Crystal	Case	Functional	Result
entrance-channel complex for gas-phase MoOF4 + Si(NH2)4 → MoO(NHSi(NH2)3)F3 + HF	singlet; second reactant: a molecular model of an amino group; surface modeled: silicon nitride	ωB97X-D3(BJ)	H-F distance (bond that the reaction forms) 2.52 Å; H-F Mayer bond order (bond that the reaction forms) 0.00
intermediate complex in the gas-phase protolytic reaction between RhF6 and HI forming RhF5I and HF	quartet, whose only reacting bonds are the old Rh-F and the new H-F	ωB97X-D3(BJ)	H-F distance (bond that the reaction forms) 0.97 Å; H-F Mayer bond order (bond that the reaction forms) 0.83
the transition state of the gas-phase protolysis MoF6 + CH3CH(CH3)OH → Mo(CH3CH(CH3)O)F5 + HF	singlet path	ωB97X-D3(BJ)	H-F distance (forming bond) 1.09 Å; H-F Mayer bond order (forming bond) 0.58
the product complex of the gas-phase reaction HF + Si(OH)3(Si(OH)3) → SiH(OH)3 + SiF(OH)3	singlet; second reactant: a molecular model of an oxygen vacancy, which is an Si-Si bond; surface modeled: silica	ωB97X-D3(BJ)	H-F distance (bond that the reaction breaks) 5.68 Å; H-F Mayer bond order (bond that the reaction breaks) 0.00; Si-Si distance (bond that the reaction breaks) 4.51 Å; Si-Si Mayer bond order (bond that the reaction breaks) 0.00; H-Si distance (bond that the reaction forms) 1.48 Å; H-Si Mayer bond order (bond that the reaction forms) 0.96
gas-phase reaction HF + Si(NH2)(OSiH3)3 → NH3 + SiF(OSiH3)3	second reactant: a molecular model of an amino group on oxide; surface modeled: silicon oxynitride	ωB97X-D3(BJ)	H-F distance (reacting bond in the first reactant) 0.93 Å; H-F Mayer bond order (reacting bond in the first reactant) 0.97; Si-N distance (reacting bond in the second reactant) 1.70 Å; Si-N Mayer bond order (reacting bond in the second reactant) 1.31; Hirshfeld charge on the Si at the reaction site in the second reactant 0.58 e
gas-phase reaction HF + cyclo[OSiH2OSiH2OSiH2] → HOSiH2OSiH2OSiH2F	second reactant: a molecular model of a siloxane ring of three Si; surface modeled: silica	ωB97X-D3(BJ)	H-F distance (reacting bond in the first reactant) 0.93 Å; H-F Mayer bond order (reacting bond in the first reactant) 0.97; Si-O distance (reacting bond in the second reactant) 1.64 Å; Si-O Mayer bond order (reacting bond in the second reactant) 1.11; Hirshfeld charge on the Si at the reaction site in the second reactant 0.51 e
the transition state of the gas-phase protolysis WOF4 + N2H4 → WO(NH2NH)F3 + HF	singlet path	ωB97X-D3(BJ)	H-F distance (forming bond) 1.10 Å; H-F Mayer bond order (forming bond) 0.57
gas-phase encounter complex of MoOF4 and SiH3OH leading to MoO(OSiH3)F3 and HF	singlet; second reactant: a molecular model of a lone silanol, in its smallest model; surface modeled: silica	ωB97X-D3(BJ)	H-F distance (bond that the reaction forms) 2.57 Å; H-F Mayer bond order (bond that the reaction forms) 0.00
gas-phase reaction MoOF4 + Si(OH)(OSiH3)3 → MoO(OSi(OSiH3)3)F3 + HF	second reactant: a molecular model of a lone silanol; surface modeled: silica	ωB97X-D3(BJ)	H-F distance (new bond in the second product) 0.93 Å; H-F Mayer bond order (new bond in the second product) 0.97
transition state for WF6 + HOSiH2OSiH2OH → W(OSiH2OSiH2OH)F5 + HF in the gas phase	singlet path; second reactant: a molecular model of a pair of neighbouring silanols; surface modeled: silica	ωB97X-D3(BJ)	H-F distance (forming bond) 1.07 Å; H-F Mayer bond order (forming bond) 0.60
transition state for formation of Ta(SiCl3)F4 and HF from TaF5 and SiHCl3 by homogeneous vapor-phase silylation	reaction path with 2S+1 = 1	ωB97X-D3(BJ)	H-F distance (forming bond) 1.07 Å; H-F Mayer bond order (forming bond) 0.58
the reactant complex of the gas-phase protolysis NbF5 + H2O2 → Nb(OOH)F4 + HF	singlet	ωB97X-D3(BJ)	H-F distance (bond that the reaction forms) 1.92 Å; H-F Mayer bond order (bond that the reaction forms) 0.04
the transition state of the gas-phase silylation TiF4 + SiHCl3 → Ti(SiCl3)F3 + HF	singlet path	ωB97X-D3(BJ)	H-F distance (forming bond) 1.11 Å; H-F Mayer bond order (forming bond) 0.50